According to LAK + Landauer transport, the Σ5 (210)[001] symmetric tilt grain boundary in θ-CuAl2 (remark: the same calculation in r2SCAN missed its lab check on pure metals' clean boundaries; may include another fault beside the boundary) has an AR of 0.646 fΩ m², a mean electron reflectivity of 36.8 % and an area-normalized Landauer conductance of 0.5691 ×10¹⁵ S/m².

At the DFT-HSE06 level, a carbon-on-oxygen substitution (C_O) in β-Ga2O3 (C2/m) (O site type: 4 × Ga at mean 2.01 Å, spin polarization 1 μB at q = -1 and 0 μB at q = -2, metastable minimum used for q = -1) shows a (-2/-1) defect level above the top of the valence band of 3.27 eV and a (-2/-1) defect level below the bottom of the conduction band of 0.94 eV.